DFT results

r2SCAN predicts that Pt5Pd6Mn (space group Cmmm, #65) has a states at the Fermi level of 1.32 per eV per atom.
r²SCAN+U gives IrFeO5 (space group P-1, #2) a states at the Fermi level of 0.34 per eV per atom.
r2SCAN predicts that LaIrGa (space group Pnma) has a states at the Fermi level of 0.62 per eV per atom.
r2SCAN gives Rh4Mg8Ca (space group I4/mmm, #139) a states at the Fermi level of 0.37 per eV per atom.
r2SCAN gives Cu5Pd (space group C2/m, #12) a states at the Fermi level of 0.30 per eV per atom.
r2SCAN predicts that In2Mg2CaSr (space group P-3m1, #164) has a states at the Fermi level of 0.42 per eV per atom.
r2SCAN predicts that IrNiZr (space group P63/mmc, #194) has a states at the Fermi level of 0.53 per eV per atom.
r2SCAN gives PdMgGd (space group P-62m, #189) a states at the Fermi level of 0.64 per eV per atom.
r2SCAN predicts that CuPd3Sr2Ge4 (space group P-4m2, #115) has a states at the Fermi level of 0.44 per eV per atom.
r²SCAN+U gives Cs9Fe2O8 (space group C2/c) a states at the Fermi level of 0.55 per eV per atom.
r2SCAN predicts that PdAu14Ga (space group Amm2) has a states at the Fermi level of 0.31 per eV per atom.
r2SCAN predicts that NiVZr (space group Amm2, #38) has a states at the Fermi level of 0.99 per eV per atom.
r2SCAN gives AuSb (space group P63/mmc, #194) a states at the Fermi level of 0.42 per eV per atom.
r2SCAN predicts that Au6Pt2Mn (space group C2/m, #12) has a states at the Fermi level of 0.28 per eV per atom.
r²SCAN+rVV10 predicts that HgGeSe (space group C2/m, #12) has a states at the Fermi level of 0.11 per eV per atom.
r2SCAN predicts that Sn7CuZr10 (space group P-31m, #162) has a states at the Fermi level of 0.56 per eV per atom.
r2SCAN gives SnAuV6 (space group Pm-3, #200) a states at the Fermi level of 1.06 per eV per atom.
r2SCAN gives Y2Pd2Sn (space group C2/c) a states at the Fermi level of 0.40 per eV per atom.
r2SCAN gives Ca3AuSn3Ge2 (space group P-62m) a states at the Fermi level of 0.37 per eV per atom.
r2SCAN gives GaPt3 (space group I4/mcm, #140) a states at the Fermi level of 0.53 per eV per atom.
r2SCAN predicts that ZnPd4Sc5 (space group P4/mmm, #123) has a states at the Fermi level of 0.70 per eV per atom.
r2SCAN gives Ce8C3O4N (space group R-3m) a states at the Fermi level of 0.69 per eV per atom.
r2SCAN gives SnCu5 (space group Cmmm, #65) a states at the Fermi level of 0.27 per eV per atom.
r2SCAN predicts that calcium iridate (space group Cmcm, #63) has a states at the Fermi level of 0.24 per eV per atom.